Computed values

r2SCAN+rVV10 predicts that Pt(MeCp)Me3 adsorbed on bare W(110) (not dissociated, surface concentration 0.88E14 cm-2) (remark: partly dissociated, with a bond stretched by over 18%; at best metastable, as a reacted form is lower in r2SCAN+rVV10) has an E_def(surface) of 0.48 eV, a molecular deformation energy on adsorption of 5.49 eV, an interaction energy of the deformed adsorbate and surface of -8.75 eV and a nonlocal correlation contribution to the adsorption energy (dispersion) of -1.19 eV. r2SCAN+rVV10 predicts that the reaction Mg-O + H2O → Mg-OH + H-O of one molecule with one Mg-O bond in a-CaMgSi₂O₆ (at one 1.97 Å bond picked as typical, with the attacked Mg bonded to 6 O, and the leaving O to 1 Si, 1 Mg and 1 Ca at angles of 101° and 129° to the bond) (remark: barely checked against measurements; a learned potential made the glass; other bonds change too; probably about 0.2 eV too low, to judge by coupled cluster on molecules; the search is unsure in glasses with a metal; the attacked bond doesn't fully break) has a ΔE‡ (relative to the separated gas molecule and glass) of 0.26 eV.